According to r2SCAN+rVV10, ScAgMo2O8 in P-3m1 (remark: doubtful) has a me* of 1.47 m_e. According to r2SCAN+D3(BJ), SiCl₄ (tetrachlorosilane) in C2/c, #15 has a me* of 0.71 m_e. At the HSE06+D3 level, C3H5AuClN in P21/m (at 4 GPa) shows a me* of 1.61 m_e. According to DFT (r2SCAN), GaAl4P4As in R3m (+2.4% shear strain between [0001] and [11-20]) has a me* of 0.34 m_e. According to DFT (r2SCAN), C₃H₆N₈ in P1̄, #2 (pressure: 1 GPa) has a me* of 4.24 m_e. At the M06-SX level, Se₂Te in C2, #5 shows a me* of 0.18 m_e. According to hybrid DFT (HSE06), Na₂TlSbO₄ in I4̄2m, #121 has a me* of 0.80 m_e. According to DFT (r2SCAN), BP (boron phosphide) in P6₃/mmc, #194 (+1.5% isotropic strain within the (0001) plane) has a me* of 0.47 m_e. Experiment gives unstrained BP (zincblende, F-43m) an electron mass of 0.67 m_e (300 K).